Simulation summary

compound & case & theory & remark & C_Q(⁷¹Ga) [MHz] \\
\hline
amorphous InGaZnO$_{4}$ (a-InGaZnO$_{4}$) & Ga atom (bonded to 5 O; to 4 O without the defect; 3.48 Å from the defect) at an O vacancy (charge +2; the missing O was bonded to 1 In and 3 Zn; nearest metals Zn at 2.0 Å, In at 2.2 Å, Zn at 2.4 Å, Zn at 2.7 Å and Zn at 3.3 Å) & LAK on r2SCAN geometries & such values missed their lab check; a learned potential made the glass; includes a lasting rearrangement of the glass; the sign means little, as η is near 1 & -16.1 \\